Calculated properties

* gas-phase ion-pair formation e⁻ + BCl3(NHMe2) → BCl3⁻ + HNMe2⁺ + e⁻: B2GP-PLYP-D3(BJ)//ωB97X-D3(BJ) (remark: not checked against measurements) thermochemical onset at 0 K 9.07 eV
* wurtzite AlN, Hg-for-Al substitution, spin magnetic moments of 1 and 0 μB in charge states 0 and -1, respectively: r2SCAN + one-dimensional multiphonon theory with HSE06 coupling (remark: from an extrapolated curve; other routes probably dominate; near or past the s-wave limit, so it only shows fast capture; such values missed their lab check badly, and real capture can be far faster) σp (direct multiphonon, 300 K, q = -1) 8.9e-14 cm²
* a single Mo adatom on W(100): r2SCAN+rVV10 (remark: the slab's magnetism may be an artefact) energy change when the adatom swaps with a surface atom 0.317 eV
* gas-phase ligand-exchange reaction SiH₃N(CH₃)₂ + SiCl₄ → SiH₂ClN(CH₃)₂ + SiHCl₃: ωB97M-V//ωB97X-D3(BJ) (remark: not checked against measurements) H(products) − H(reactants) at 298 K -26.3 kJ mol⁻¹, ΔGr at 1 bar and 100 °C -29.3 kJ mol⁻¹, ΔGr at 1 bar and 200 °C -29.7 kJ mol⁻¹, ΔGr at 1 bar and 300 °C -30.1 kJ mol⁻¹, ΔGr at 1 bar and 400 °C -30.3 kJ mol⁻¹
* the aqueous cleavage of the Si-H bond of SiH3-H by water, 3 further explicit waters, in pure water, direct path with no adduct: LC-ωPBE-D3(BJ)/SMD//B3LYP-D4 (remark: this method missed its lab check) relative Gibbs energy of the pre-reactive complex (25 °C, separated reactants as zero) 16.5 kJ mol⁻¹, G(TS) − ΣG(isolated reactants) at 25 °C for Si–O formation and Si–H scission with transfer of 4 H 126.4 kJ mol⁻¹, product-complex free energy at 25 °C, referenced to the free reactants -37.9 kJ mol⁻¹
* gas-phase reaction SiH2Br2 → SiH2Br + Br: r2SCAN+rVV10//PBE0-D3(BJ) (remark: not checked against measurements) 298 K enthalpy of reaction 376.3 kJ mol⁻¹
* bare C54-phase TiSi₂(001), reaction Mo(CO)6 → Mo(CO)5* + CO* (with further changes of bonds), 1.57 nm² periodic slab, gas held at 10 Pa: transition-state theory on optB88-vdW//r2SCAN+rVV10 (remark: r2SCAN+rVV10 missed its lab check on sticking probabilities; includes a rearrangement of the surface; other bonds change too; the adsorbed molecule has a nearly broken bond; the slab has a lower form) Ea(from adsorbed state, 250 °C) in the Arrhenius rate law 0.40 eV, lg(k/s⁻¹) for the reaction starting from the adsorbed state, 250 °C 9.5, log10 of the site-normalized forward reaction rate in s⁻¹ at 250 °C, treating the reaction as irreversible 4.2
* bixbyite In₂O₃, Si-for-In substitution next to the H interstitial, charge +2, C1 symmetry, local vibrational mode: the 5th highest of 7: r2SCAN meta-GGA normalized kinetic energy distribution (KED) weight in the mode for a neighboring O atom 1.70 Å away from the defect's Si 0.37, kinetic energy distribution (KED) fraction for the Si atom in the defect 0.34, kinetic energy distribution (KED) fraction for the more strongly contributing of 2 O atoms located 1.69 Å from the defect Si 0.14, mode kinetic energy fraction on O at 1.69 Å from the defect Si atom (lower value of 2 such neighbors) 0.07, vibration angle of the defect's Si atom from a ⟨110⟩ direction 25 deg
* HfO₂ (polar orthorhombic Pca2₁) doped with Gd on 12.5% of the cation sublattice and charge-balanced by vacancies on 3.12% of O sites, unstressed, a single quasi-random Hf₂₈Gd₄O₆₂ supercell, uniform P reversal in which polar and spacer layers trade places: HSE06 on r2SCAN+rVV10 geometries (remark: not checked against measurements) energy barrier for polarization reversal 46.9 meV per formula unit
* SrPdGa₃ in #63, DFT-r2SCAN optimised structure, c0 < a0 < b0: r2SCAN + spin-orbit coupling + Boltzmann transport with a constant mean free path (remark: the same calculation in r2SCAN missed its lab check) 295 K Hall concentration (unsigned, from the mean Hall coefficient) 3.63 ×10²² cm⁻³, Hall mobility at 295 K divided by the mean free path in nm 0.794 cm2/V·s
* ferroelectric orthorhombic HfO₂, Ar hopping between interstitial positions, path: the lowest for long-range travel along one line, charge 0: r2SCAN meta-GGA (remark: not checked against measurements) ΔP_min, lowest principal value of the transition-state elastic dipole tensor less the orientational average of the ground-state one (P > 0 for expansion) -14.8 eV, intermediate principal value of the saddle-point elastic dipole tensor relative to the orientation-averaged ground state (positive = expansive) 6.2 eV, largest principal value of the saddle-point elastic dipole tensor relative to the orientationally averaged ground-state dipole tensor (positive for lattice expansion) 10.3 eV
* the reaction N(CH3)2* + H2O* → HN(CH3)2* + OH* on Mo(321): r2SCAN+rVV10//rev-vdW-DF2 (remark: the same calculation in rev-vdW-DF2 missed its lab check) activation barrier with respect to the separately adsorbed reactants 0.54 eV
* m-ZrO₂, O interstitial, charge -1, spin 1/2, about C1 symmetry, nucleus: Zr with 7 O at 2.06 to 2.29 Å, 3.19 Å from the atom with the most spin: PBEsol on HSE06 geometries (remark: this charge is never the stable one) Voronoi spin population of the atom -0.004 electrons
* monoclinic (P21/c) Hf0.5Zr0.5O2 with Si on 18.8% of the cation sites, stress-free, one quasi-random Hf13Zr13Si6O64 cell: HSE06 hybrid DFT (remark: not checked against measurements) theoretical band gap (counting any defect levels) 5.5 eV
* diamond cubic Si in #227, Zn interstitial, neutral, defect concentration 1 × 10²⁰ cm⁻³: r2SCAN + T-matrix and Boltzmann transport (remark: this method missed its lab check) κ_lat at 300 K with boundary scattering (L = 20 nm) 13.2 W/m·K, κ_lat at 300 K with boundary scattering (L = 100 nm) 24.7 W/m·K, κ_lat at 300 K with boundary scattering (L = 1000 nm) 38.1 W/m·K
* PtAl in #198, suspended (100)-oriented film, 2.19 nm in thickness,, film of 18 atomic layers, two mixed Al/Pt surfaces cut 0.92 Å above the underlying Al/Pt layer, current along the more poorly conducting in-plane <100> direction at 300 K, site-projected using atomic spheres: r2SCAN meta-GGA layer-resolved ballistic conductance fraction (layer 1 from the top, mixed Al–Pt plane) 8.4 %, layer-resolved ballistic conductance fraction (layer 2 from the top, mixed Al–Pt plane) 8.5 %, layer-resolved ballistic conductance fraction (layer 3 from the top, mixed Al–Pt plane) 4.3 %, layer-resolved ballistic conductance fraction (layer 4 from the top, mixed Al–Pt plane) 5.3 %, layer-resolved ballistic conductance fraction (layer 5 from the top, mixed Al–Pt plane) 3.7 %, layer-resolved ballistic conductance fraction (layer 6 from the top, mixed Al–Pt plane) 3.7 %